Within DFT-HSE06, Y2CoNiB2N2 (No. 115) is found to have a calculated band gap of 0.00 eV.